Calculated properties

## LiBa$_4$Bi$_3$O$_{12}$ (space group Im$\bar{3}$m), +2% uniaxial strain along [111], other dimensions held
B3PW91 results
calculated E$_g$ (direct): 2.308 eV

## Cd$_2$Hg$_4$S$_3$Se$_3$ (space group P3m1)
r²SCAN0 results
calculated E$_g$ (direct): 1.199 eV

## In$_2$TeSe (space group P$\bar{6}$m2)
HSE06+D3 results
calculated E$_g$ (direct): 0.719 eV

## CdAlGaS$_2$Te$_2$ (space group C2)
HSE06@PBE results
calculated E$_g$ (direct): 1.971 eV